{"compound": "Mo1 S4 Sn1", "system": "freestanding sheet, constrained to the VSnS₄ lattice", "method": "BLYP", "work function [eV]": 5.50}
{"compound": "TaSe2", "system": "sheet, +1.5% uniaxial strain along a shortest lattice vector", "method": "r²SCAN", "work function [eV]": 5.52}
{"compound": "Pb1 Se2 Te2 Ti1", "system": "freestanding sheet, constrained to the TiSnSe₂Te₂ lattice", "method": "rVV10", "work function [eV]": 5.33}
{"compound": "S4 V1 W1", "system": "freestanding sheet", "method": "r²SCAN", "work function [eV]": 5.99}
{"compound": "Bi2 Ge1 Se2 Te2", "system": "freestanding sheet, uniaxially strained in-plane by +2%, normal to a shortest lattice vector", "method": "optB88-vdW", "remark": "doubtful", "work function [eV]": 4.71}
{"compound": "Se4 Sn1 Ti1", "system": "freestanding sheet", "method": "WC", "work function [eV]": 5.92}
{"compound": "Hf1 Se4 Ta1", "system": "freestanding sheet, in-plane strain: -1.5%, biaxial", "method": "PBEsol+SOC", "work function [eV]": 4.88}
{"compound": "CuSn3O4", "system": "sheet, +6% uniaxial strain in its plane, at right angles to a shortest lattice vector", "method": "revPBE", "remark": "doubtful", "work function [eV]": 4.67}
{"compound": "Zr2VWSe8", "system": "sheet", "method": "GGA-PBEsol", "remark": "not the ground state", "work function [eV]": 5.09}
{"compound": "Mo1 O6 Re1", "system": "freestanding sheet", "method": "GGA-PBEsol", "remark": "doubtful", "work function [eV]": 6.53}
{"compound": "S3 Sn2 Te1", "system": "freestanding sheet, constrained to the W₂S₃Te lattice", "method": "HSE", "remark": "doubtful: this k-mesh is coarse for a metal", "work function [eV]": 4.45}
{"compound": "Re3S5Se", "system": "sheet, on the lattice of W3S5Se", "method": "GGA-PBE", "remark": "doubtful", "work function [eV]": 4.11}
{"compound": "Hf2 S1 Se7 Sn2", "system": "freestanding sheet", "method": "r²SCAN", "remark": "doubtful", "work function [eV]": 6.04}
{"compound": "Ca2CuO2Br2", "system": "sheet", "method": "DFT-LDA", "work function [eV]": 5.67}
{"compound": "FeSe", "system": "sheet, -2% uniaxial strain along a shortest lattice vector", "method": "r²SCAN", "remark": "doubtful", "work function [eV]": 4.46}
{"compound": "CoPd5Br2", "system": "sheet, on the lattice of CoPd5I2", "method": "GGA-PBEsol", "work function [eV]": 4.94}